Computed values

Compound; Case; Functional; Remark; Largest depth attained by Cl along the inward normal from the uppermost host atom (negative above it) [Å]; Distance of closest approach between the projectile and any Mo atom [Å]; Distance of closest approach between the projectile and any S atom [Å]
single-layer MoS2; one impact of a neutral 25 eV Cl atom, impacting along the normal, in-plane distances 1.44 Å and 1.89 Å from two uppermost S atoms, at 0 K; r²SCAN molecular dynamics; one trajectory, not a mean; 1.39; 1.93; 1.60